Calculated properties

Formula & Symmetry & Method & Result \\
\hline
Pu2H2TeSe & P-3m1, No. 164 & r²SCAN & N(EF) with SOC 0.44 per eV per atom \\
double perovskite MoMgBa2O6 & - & r²SCAN & CBM effective mass 1.20 m_0 \\
Zn4Sr & I4/mmm, No. 139 & r²SCAN & density of states at the Fermi level 0.48 per eV per atom \\
Tl3Na2CsCl6 & C2/m, No. 12 & HSE06 & calculated band-gap energy 4.15 eV \\
Zn6Co6Zr & Immm, No. 71 & r²SCAN & closest Co–Co contact distance 2.41 Å; minimum cobalt–zinc bond distance d_min 2.48 Å; closest Zn–Zn contact distance 2.56 Å; minimum zirconium–zinc bond distance d_min 2.84 Å \\
AlMnV & I4mm, No. 107 & r²SCAN & ΔEf -0.33 eV/atom \\
SnZrCrO6 & P42nm, No. 102 & r2SCAN+U & ab-plane hole mass 5.8 m_0; m*h,∥c 6.2 m_0 \\
Li2Cs2GeCl6 & C2/m, No. 12 & HSE06 & calculated smallest direct gap 4.69 eV; calculated Eg (with SOC) 4.37 eV \\
Ta5Si3B & P63/mcm & r²SCAN & ε″ (interband, 3 eV) 15; ε″ (interband, 5 eV) 11 \\
Ga5Rh2Mg & Immm, No. 71 & r²SCAN & shear modulus G 34.9 GPa; Young modulus 93.0 GPa; ν 0.33; density 7.57 g/cm^3; bulk modulus B 76.1 GPa; Ranganathan–Ostoja-Starzewski anisotropy index 2.0 \\
CoGaCr4S8 & F-43m & r²SCAN & net spin moment 0.00 μB/atom \\
Al2Au2AgLa & P-3m1, No. 164 & r²SCAN & ε″ (interband, 3 eV) 11; ε″ (interband, 5 eV) 7.3 \\
Ga4Zn2Ta & I4/mmm, No. 139 & r²SCAN & minimum tantalum–gallium bond distance d_min 2.73 Å; minimum zinc–gallium bond distance d_min 2.73 Å \\
BaP3 & C2/m & r²SCAN & E_hull 34 meV atom⁻¹; E_coh 3.85 eV/atom; density 3.88 g/cm^3 \\
CrHoO4Br & C2/m, No. 12 & r²SCAN & density-of-states mass of conduction electrons 8.6 m_0; effective DOS Nc (T = 300 K) 6.3e+20 cm^-3; energy separation to the next conduction band 0.01 eV; effective mass (holes) 0.94 m_0; mh* (DOS) 6.7 m_0; NV (300 K) 4.4e+20 cm^-3 \\
Ti3O5 (trititanium pentoxide) & P2/c, No. 13 & r2SCAN+U & CBM effective mass 5.20 m_0 \\
Ag4CuCl8 & C2/m & r2SCAN+rVV10 & saturation magnetisation μ_0M_s 0.002 T; spin polarization ratio at the Fermi level -55 % \\
Ba6As3Se & P21/c, No. 14 & HSE06 & calculated band-gap energy 0.00 eV \\
Zn2Ni5Mn & I4/mmm, No. 139 & r²SCAN & EFG Vzz (Mn) -0.59 ×10²¹ V/m²; EFG asymmetry parameter η at the Mn site 0.00; magnitude of the Mn quadrupole coupling constant 4.69 MHz; highest nuclear quadrupole resonance frequency of manganese 1.41 MHz; EFG Vzz (Zn) -1.31 ×10²¹ V/m²; EFG asymmetry parameter η at the Zn site 0.00 \\
ordered Zr0.2Ti0.8Mn & P4/mmm, No. 123 & r²SCAN & ⟨q_Bader⟩(Zr) 0.85 e; ⟨q_Bader⟩(Ti) 1.05 e; ⟨q_Bader⟩(Mn) -1.01 e \\
YScGaGe & Amm2 & r²SCAN & minimum gallium–germanium bond distance d_min 2.57 Å; minimum yttrium–germanium bond distance d_min 2.91 Å; minimum scandium–germanium bond distance d_min 2.92 Å \\
TaTe5 & Cmcm, No. 63 & r2SCAN+rVV10 & spectral reflectance R(λ) at 450 nm 41 %; spectral reflectance R(λ) at 550 nm 42 %; spectral reflectance R(λ) at 633 nm 42 %; spectral reflectance R(λ) at 650 nm 43 % \\
Cs3HSe2O8 phase III & - & r²SCAN & elastic constant C44 11.6 GPa; elastic constant C55 12.2 GPa; elastic constant C66 11.0 GPa; elastic constant C15 8.4 GPa; elastic constant C25 -2.5 GPa; elastic constant C35 -0.3 GPa \\
Sr6N3Cl2F & P-3m1, No. 164 & r²SCAN & valence-band separation Ev1 − Ev2 0.00 eV \\